First-principles data

According to r2SCAN+rVV10, C13H9N3O2 (space group P2_1) has a mean Bader basin volume V_Bader of C of 10.5 Å³, a mean Bader basin volume V_Bader of H of 6.1 Å³, a mean Bader basin volume V_Bader of O of 15.6 Å³ and a mean Bader basin volume V_Bader of N of 10.6 Å³.
At the r²SCAN level, CaCu5-type YNi5 shows a mean Bader basin volume V_Bader of Y of 14.0 Å³ and a mean Bader basin volume V_Bader of Ni of 13.1 Å³.
At the r²SCAN level, TiTa4W (space group C2/m) shows a mean Bader basin volume V_Bader of Ti of 10.8 Å³, a mean Bader basin volume V_Bader of Ta of 18.2 Å³ and a mean Bader basin volume V_Bader of W of 21.3 Å³.
At the r2SCAN+rVV10 level, BiAuCl6 (space group P-1) shows a mean Bader basin volume V_Bader of Bi of 19.4 Å³, a mean Bader basin volume V_Bader of Au of 20.9 Å³ and a mean Bader basin volume V_Bader of Cl of 28.4 Å³.
According to r2SCAN+U, CaNiF4 (space group I4/mcm) has a mean Bader basin volume V_Bader of Ca of 11.0 Å³, a mean Bader basin volume V_Bader of Ni of 9.9 Å³ and a mean Bader basin volume V_Bader of F of 13.3 Å³.
According to r²SCAN, CaScCu2Ga2 (space group P-3m1) has a mean Bader basin volume V_Bader of Ca of 14.8 Å³, a mean Bader basin volume V_Bader of Sc of 11.0 Å³, a mean Bader basin volume V_Bader of Cu of 20.0 Å³ and a mean Bader basin volume V_Bader of Ga of 22.6 Å³.
According to r²SCAN, Hf2GeAs (space group P4/mmm) has a mean Bader basin volume V_Bader of Hf of 14.4 Å³, a mean Bader basin volume V_Bader of Ge of 25.0 Å³ and a mean Bader basin volume V_Bader of As of 25.2 Å³.
At the r²SCAN level, YMgPt2Ga2 (space group P-3m1) shows a mean Bader basin volume V_Bader of Y of 15.2 Å³, a mean Bader basin volume V_Bader of Mg of 5.5 Å³, a mean Bader basin volume V_Bader of Pt of 28.0 Å³ and a mean Bader basin volume V_Bader of Ga of 16.2 Å³.
According to r²SCAN, V3Co4Zn (space group P4/mmm) has a mean Bader basin volume V_Bader of V of 9.8 Å³, a mean Bader basin volume V_Bader of Co of 13.4 Å³ and a mean Bader basin volume V_Bader of Zn of 11.7 Å³.
According to r²SCAN, NiAu2Zn4 (space group I4/mmm) has a mean Bader basin volume V_Bader of Ni of 13.6 Å³, a mean Bader basin volume V_Bader of Au of 19.9 Å³ and a mean Bader basin volume V_Bader of Zn of 13.4 Å³.
According to r2SCAN+rVV10, FrY5S8 (space group C2/m) has a mean Bader basin volume V_Bader of Fr of 42.6 Å³, a mean Bader basin volume V_Bader of Y of 14.6 Å³ and a mean Bader basin volume V_Bader of S of 33.0 Å³.
At the r²SCAN level, CaPt5 (space group P6/mmm) shows a mean Bader basin volume V_Bader of Ca of 13.2 Å³ and a mean Bader basin volume V_Bader of Pt of 19.1 Å³.